First-principles data

According to DFT (r2SCAN), a Zn atom (bonded to 4 O at 1.91 to 2.18 Å) in low-density non-crystalline InGaZnO$_4$ (mass density 4.75 g/cm³) (non-defective cell, melt-quench realization 7) (remark: such values missed their lab check; a learned potential made the glass) has a quadrupole coupling C_Q of ⁶⁷Zn of 26.1 MHz and a field-gradient asymmetry η of 0.60. According to LAK on r2SCAN geometries, a Zn atom (bonded to 4 O; 3.98 Å from the defect) at an O vacancy holding one H (charge -1; as H on metal; the missing O was bonded to 1 In and 3 Zn; nearest metals Zn at 2.0 Å, Zn at 2.1 Å, Zn at 2.4 Å, In at 2.5 Å and Zn at 3.1 Å) in a-In-Zn-O (cation ratio In:Zn = 1:3) (remark: such values missed their lab check; a learned potential made the glass; it may ionize in a larger cell; metals trap two of the electrons, and in HSE06 such forms are almost never as stable as charge +1; includes a lasting rearrangement of the glass) has a quadrupole coupling C_Q of ⁶⁷Zn of 24.8 MHz. According to LAK on r2SCAN geometries, a Zn atom (bonded to 5 O; to 4 O without the defect; 3.67 Å from the defect) at an O vacancy (charge +2; the missing O was bonded to 4 Zn; nearest metals Zn at 2.1 Å, Zn at 2.5 Å, Zn at 2.6 Å, Zn at 2.7 Å and Zn at 3.7 Å) in a-In-Zn-O (cation ratio In:Zn = 1:5) (remark: such values missed their lab check; a learned potential made the glass; includes a lasting rearrangement of the glass) has a quadrupole coupling C_Q of ⁶⁷Zn of -14.5 MHz. At the HSE06 on r2SCAN geometries level, a Zn atom (bonded to 4 O; 3.00 Å from the defect) at interstitial H (charge +1; as a hydroxyl; nearest metals Zn at 2.3 Å, Zn at 2.4 Å, In at 2.6 Å, In at 2.6 Å and In at 2.8 Å) in amorphous indium gallium zinc oxide with an atomic ratio of In:Ga:Zn = 3:1:2 (remark: such values missed their lab check; a learned potential made the glass) shows a quadrupole coupling C_Q of ⁶⁷Zn of 28.5 MHz. According to HSE06 on r2SCAN geometries, a Zn atom (bonded to 5 O at 1.94 to 2.28 Å) in amorphous indium gallium zinc oxide with an atomic ratio of In:Ga:Zn = 1:3:6 (non-defective cell, melt-quench realization 2) (remark: such values missed their lab check; a learned potential made the glass) has a quadrupole coupling C_Q of ⁶⁷Zn of 22.0 MHz. At the LAK on r2SCAN geometries level, a Zn atom (neighbours O at 1.91, 1.91 and 1.95 Å; nearest metal Zn at 2.82 Å; 2.28 Å from the defect) at an O vacancy (charge +2; the missing O was bonded to 1 Ga and 2 Zn; nearest metals Zn at 2.3 Å, Zn at 2.6 Å, Zn at 2.7 Å, Zn at 2.7 Å and Ga at 3.1 Å) in a-Ga-Zn-O (cation ratio Ga:Zn = 1:5) (remark: such values missed their lab check; a learned potential made the glass; includes a lasting rearrangement of the glass) shows a quadrupole coupling C_Q of ⁶⁷Zn of 50.8 MHz and a field-gradient asymmetry η of 0.14. At the r2SCAN with semicore states level, a Zn atom (bonded to 4 O at 1.91 to 2.10 Å) in amorphous indium gallium zinc oxide with an atomic ratio of In:Ga:Zn = 5:1:6 (non-defective cell, melt-quench realization 4) (remark: such values missed their lab check; a learned potential made the glass) shows a quadrupole coupling C_Q of ⁶⁷Zn of -22.5 MHz. According to DFT (r2SCAN), a Zn atom (bonded to 4 O; 3.78 Å from the defect) at an O vacancy holding two H (charge 0; as two H on metals; the missing O was bonded to 2 In and 1 Zn; nearest metals In at 2.1 Å, In at 2.1 Å, Zn at 2.2 Å, In at 3.2 Å and Zn at 3.2 Å) in amorphous In-Ga-Zn oxide (In:Ga:Zn = 5:1:3) (remark: such values missed their lab check; a learned potential made the glass; the sign means little, as η is near 1) has a quadrupole coupling C_Q of ⁶⁷Zn of 14.4 MHz and a field-gradient asymmetry η of 0.93. According to LAK on r2SCAN geometries, a Zn atom (bonded to 4 O; 3.03 Å from the defect) at an O vacancy (charge +2; the missing O was bonded to 4 In; nearest metals In at 2.4 Å, In at 2.4 Å, In at 2.5 Å, In at 2.7 Å and Zn at 3.0 Å) in a-In-Zn-O (cation ratio In:Zn = 1:2) (remark: such values missed their lab check; a learned potential made the glass; the structure isn't a minimum in HSE06) has a quadrupole coupling C_Q of ⁶⁷Zn of -28.4 MHz. According to DFT (r2SCAN), a Zn atom (bonded to 4 O at 1.90 to 2.03 Å) (the lower in coupling of 2 such) in amorphous In-Ga-Zn oxide (In:Ga:Zn = 1:1:2) (defect-free, quenched sample 1) (remark: such values missed their lab check; a learned potential made the glass; the sign means little, as η is near 1) has a quadrupole coupling C_Q of ⁶⁷Zn of 13.9 MHz and a field-gradient asymmetry η of 0.91. According to DFT (r2SCAN), a Zn atom (bonded to 4 O at 1.90 to 2.06 Å) in amorphous In-Ga-Zn oxide (In:Ga:Zn = 1:3:2) (defect-free, quenched sample 5) (remark: such values missed their lab check; a learned potential made the glass) has a quadrupole coupling C_Q of ⁶⁷Zn of -24.2 MHz and a field-gradient asymmetry η of 0.28.